We ran r2SCAN+D3(BJ) on tetragonal ordered AuBr0.5I0.5 [P4_2cm] (remark: without LO-TO splitting) and found that its highest Γ-point phonon frequency is 225 1/cm.
We ran DFT (r2SCAN) on Ir2InGa [P4/mmm] and found that its lowest ω_opt(Γ) (< 0 if imaginary) is 65.46 1/cm.
When rhombohedral In3GaPSb3 [R3m] (under 1 GPa) is calculated with hybrid DFT (HSE06), the density of states N(E) averaged over approximately E_F ± 0.2 eV is 0.021 states/eV per atom.
When orthorhombic SiSSe [Cmmm] is calculated with PBEsol on HSE06 bands + spin-orbit coupling, the electron mobility (directional average, 300 K) is 152.9 cm²/(V s).
When tetragonal ScPtPdZn [I-4m2] is calculated with DFT (r2SCAN), the cell volume per atom is 15.6 Å3/atom.
We ran r2SCAN+rVV10 on rhombohedral Li4SrSb2 [R-3m] and found that its conduction-band effective mass is 0.37 mₑ.
When triclinic ordered Si0.5Ge0.5O2 [P1] is calculated with MACE-MPA-0 (machine-learned potential), the cell volume per atom is 14.0 Å3/atom.
We ran r2SCAN+D3(BJ) on tetragonal LaOF [P4/nmm] and found that its highest Gamma-point phonon wavenumber of the calculated cell is 541.3 1/cm.
We ran DFT-PBEsol on tetragonal RbLiSe [P4/nmm] (in the KLiSe lattice) and found that its average nearest-neighbor distance is 2.834 Å and its average distance from the Rb site to its 9 nearest neighbors is 3.348 Å.
We ran HSEsol on triclinic Os2AlInO8 [P-1] (remark: doubtful) and found that its cell volume per atom is 10.5 Å3/atom.
When orthorhombic PbHg2ZnS4 [Pmm2] is calculated with DFT-PBEsol, the ΔH_f is -0.36 eV/atom.
We ran DFT (r2SCAN) on tetragonal Ti2WRh3 [P4/mmm] and found that its density of states N(E) averaged over approximately E_F ± 0.2 eV is 0.838 states/eV per atom, its Drude plasma energy ħω_p averaged over directions is 5.921 eV, its ħω_p,ab is 5.837 eV, its ω_p ∥ c is 6.085 eV, its (ρλ)_avg over directions is 7.461 10⁻¹⁶ Ω m² and its basal-plane ρλ is 7.310 10⁻¹⁶ Ω m².
We ran DFT-PBEsol on monoclinic CaHfSiO5 [C2/c] (remark: doubtful) and found that its harmonic average of the effective mass of holes over crystal directions is 1.263 mₑ.
We ran DFT-PBEsol on Sn2HfSiO8 [C2/m] and found that its calculated lowest direct bandgap is 2.354 eV.
When Cd3Ga3Te2SeI3 [P31m] is calculated with PET-OMat-S+D3(BJ) (machine-learned potential), the elastic constant C44 is 8.92 GPa and the polycrystalline Poisson's ratio ν (Hill average) is 0.264.
When tetragonal RuAgZn2 [P4/mmm] is calculated with MACE-MPA-0 (machine-learned potential) (remark: without LO-TO splitting), the highest Γ-point phonon frequency is 201 1/cm.